Calculated properties

Compound; Symmetry; System; Method; Remark; Defect formation energy [eV]
hafnium tantalum niobium carbide HfTa2Nb2C5; Cm, monoclinic; neutral Nb monovacancy (site 2 of 2), pure-element reservoirs, 30-atom supercell; DFT-PBE; -; 4.65
NiCu3; Cmmm; neutral Cu vacancy (next to 10 Cu and 2 Ni), 32-atom cell, Cu-rich; MACE-MPA-0 (machine-learned potential); -; 1.11
strontium tin sulfide Sr2SnS4; Ama2, orthorhombic; neutral Sr monovacancy (7-fold site), pure-element reservoirs, 28-atom supercell; DFT (LDA); doubtful: it includes the strain energy of another functional's geometry; 6.69
Ti2CN; R-3m, rhombohedral; neutral N on the C site, pure-element reservoirs, 32-atom supercell; PET-OMAD-S (machine-learned potential); -; -2.16